Calculations on an O atom (bonded to 1 In, 2 Ga and 1 Zn; 3.85 Å from the defect) at an O vacancy (charge +2; the missing O was bonded to 1 In and 2 Ga; nearest metals In at 2.3 Å, Ga at 2.5 Å, Zn at 2.9 Å, Ga at 3.1 Å and Ga at 3.5 Å) in low-density a-InGaZnO<sub>4</sub> (ρ = 5.53 g/cm³) with r2SCAN meta-GGA (remark: not checked against measurements; a learned potential made the glass; without the cell's charged background, about 0.2 eV higher per unit of positive charge; with the core hole its sign may differ) yield an O 1s binding energy shift in the initial-state approximation, relative to the O mean in the pristine film of 0.42 eV and an initial-state O 1s core-level binding energy shift relative to the same atom in the defect-free structure of 0.03 eV.
With RPBE//rev-vdW-DF2, we obtain for CH<sub>2</sub>CH(C)C(CCH)CHC* → CH<sub>2</sub>CHC(CCH)CHC* + C* on Ru(10-15) an activation barrier relative to the adsorbed reactant of 0.25 eV.
With LAK + Landauer transport, we obtain for interstitial O at the asymmetric 48.9° grain boundary (1 -4 0)/(-10 -2 7) (Σ51) in bcc Mo (site ranked 76 of 121 from the most stable by a learned potential, 0.81 solute atoms per nm²) (remark: the same calculation in r2SCAN missed its lab check on pure metals' clean boundaries; the solute changed the boundary's structure) a ΔRA relative to the clean boundary of -0.030 fΩ m², an ASR (area-specific resistance) of 1.04 fΩ m², a mean reflection coefficient for electrons arriving from the (1 -4 0) grain of 55.8 %, a mean reflection coefficient for electrons arriving from the (-10 -2 7) grain of 53.7 % and a Landauer conductance per unit area of 0.5284 ×10¹⁵ S/m².
Calculations on Ni ad-cluster of 4 atoms on W(110) (unreacted adsorbed state) with r2SCAN+rVV10 (remark: this method missed its lab check) yield an energy of the heaped or upright form less the flat-lying form of 1.81 eV.
With PBE0-D3(BJ), we obtain for the gas-phase reaction CoCp(cod) + NH3 → Co(NH2)(cod) + CpH (cod: 1,5-cyclooctadiene) a modulus of the imaginary harmonic frequency of the transition structure of 585 cm^-1, a length of the N-H bond being cleaved at the first-order saddle point of 1.641 angstrom, a length of the Co-C bond being cleaved at the first-order saddle point of 3.419 angstrom, a d(C-H) of the forming bond in the transition state of 1.213 angstrom and a d(Co-N) of the forming bond in the transition state of 1.875 angstrom.
Calculations on cubic CoSi<sub>2</sub> (space group Fm-3m, cubic) (CaF2 prototype, tensile axis ∥ [221], all other σ<sub>ij</sub> = 0) with r2SCAN meta-GGA yield a volume change at 1% tensile strain of 0.4 %, a volume change at 2.5% tensile strain of 1.1 %, a volume change at 5% tensile strain of 2.2 %, a volume change at 7.5% tensile strain of 3.1 %, a volume change at 8.8% tensile strain of 3.4 % and a volume change at 10% tensile strain of 3.7 %.
Calculations on the reaction CH2CHC* → CHCHC* + H* on Si-terminated C49-TiSi2(021) (axes a < c < b) with rev-vdW-DF2 (remark: this method missed its lab check) yield an activation barrier relative to the adsorbed reactant of 0.91 eV.
With LC-ωPBE-D3(BJ)/SMD//B3LYP-D4 with no outer waters, we obtain for the aqueous conversion of [Ti(OH)3(H2O)3] (octahedral, doublet) to [Ti(OH)3(H2O)] (tetrahedral, doublet) (atom balance closed with H2O(liq)) (remark: not checked against measurements) a standard free energy change ΔG° at 25 °C of 10.3 kJ mol⁻¹.
Calculations on a single Mo adatom on Ta(110) with 0.25 ML Ru substituted into the top layer with RPBE (remark: not checked against measurements; the added element's arrangement is assumed) yield an E<sub>d</sub> (hopping, easiest direction) of 1.257 eV and an E<sub>a</sub> (exchange mechanism, adatom with surface atom) of 1.083 eV.
Calculations on the reaction TiNCl3* → TiNCl2* + Cl* on N/Ti-terminated TiN(100) with r2SCAN+rVV10//rev-vdW-DF2 (remark: the same calculation in rev-vdW-DF2 missed its lab check) yield an activation barrier relative to the adsorbed reactant of 0.72 eV.
With rev-vdW-DF2, we obtain for L12 AlNi<sub>3</sub> a Δ<sub>f</sub>H at T = 298 K within the harmonic approximation of -0.436 eV atom⁻¹.
With RPBE//rev-vdW-DF2, we obtain for SiH<sub>3</sub> on Si-terminated TaSi<sub>2</sub>(10-12) with 9.2 Cl atoms per nm² preadsorbed (1.53 nm² of surface per periodic cell) (remark: the same calculation in rev-vdW-DF2 missed its lab check on clean surfaces; the surface itself rearranges; the layer rearranges into a higher form than its reference, and a lower one may exist; may include a further rebuilding of the surface; the layer is metastable) a formation energy (reference species: SiH<sub>4</sub>(g), H<sub>2</sub>(g)) of 1.70 eV and an E<sub>ads</sub> − E<sub>ads</sub>(clean surface), positive if weaker of 2.07 eV.
Calculations on layered hexagonal (held flat) Ga0.75Sc0.25N with Lu on 12.5% of the cation sites (stress-free, one quasi-random Ga30Sc12Lu6N48 cell) with r2SCAN meta-GGA (remark: not checked against measurements) yield an energy above the wurtzite phase of 190.7 meV per formula unit.
Calculations on the gas-phase dissociative electron attachment e⁻ + CFClBrI → CFBrI + Cl⁻ with CCSD(T)//ωB97X-D3(BJ) (remark: not checked against measurements) yield a thermochemical reaction threshold ΔE(0 K) of -0.40 eV.
With optB88-vdW//rev-vdW-DF2, we obtain for the reaction SiH3* → SiH2* + H* on Cu(111) (remark: not checked against measurements) a surface reaction energy ΔE, each adsorbate in its own cell of 0.18 eV.
With DLPNO-CCSD(T)/CBS//B3LYP-D4 plus ωB97M-V/SMD solvation, we obtain for the aqueous cleavage of the Si-O bond of Si(OH)3-OB(OH)2 (a cluster model of borosilicate glass) by F⁻ (3 further explicit waters, etchant at 1 mol/L, associative path) (remark: this method missed its lab check) an overall free-energy barrier ΔG‡ (25 °C, largest climb from the reactants or any earlier minimum) of 46.4 kJ mol⁻¹ and a log₁₀(k<sub>TST</sub>/s⁻¹) per bond (25 °C, [etchant] = 1 M) of 4.7.